Calculated properties

A pair made of nitrogen substituting for oxygen and interstitial hydrogen (N(O)–H(i)) in theta-alumina (charge +1, spin 1/2, on the O site with 3 Al at a mean 1.79 Å, about C1 symmetry, nucleus: O with 3 Al at 1.75 to 1.87 Å, 2.9 Å from the atom with the most spin) was studied in r²SCAN on HSE06 geometries (remark: this charge is never the stable one; in a test radical the isotropic part was over 25% off the all-electron value), where its isotropic part of the ¹⁷O hyperfine tensor equals -4.60 MHz and its A_dip(¹⁷O) (A∥ = A_iso + 2A_dip) equals -4.31 MHz.
N on O's site next to Y on Hf's site in monoclinic HfO2 in P21/c (charge -1, spin 1/2, on the O site with 4 Hf at a mean 2.20 Å, about C1 symmetry, nucleus: O with 2 Hf at 2.00 to 2.08 Å and 1 Y at 2.16 Å, 2.67 Å from the atom with the most spin) was studied in HSE06 (remark: this charge is never the stable one), where its isotropic part of the ¹⁷O hyperfine tensor equals -7.25 MHz, its A_dip(¹⁷O) (A∥ = A_iso + 2A_dip) equals -4.39 MHz, its ¹⁷O quadrupole coupling constant equals -1.05 MHz, its ηQ equals 0.18, its Voronoi spin population of the atom equals 0.024 electrons and its local s-channel spin population (PAW-sphere projection) equals 0.001 electrons.
Nickel substituting for zirconium (Ni(Zr)) in m-zirconia (charge 0, spin 1, about C1 symmetry, nucleus: O with 1 Ni at 1.87 Å and 2 Zr at 2.06 to 2.14 Å, 1.87 Å from the atom with the most spin) was studied in r²SCAN on HSE06 geometries (remark: a lower, rearranged state exists; in a test radical the isotropic part was over 25% off the all-electron value), where its isotropic part of the ¹⁷O hyperfine tensor equals -3.76 MHz and its A_dip(¹⁷O) (A∥ = A_iso + 2A_dip) equals 2.19 MHz.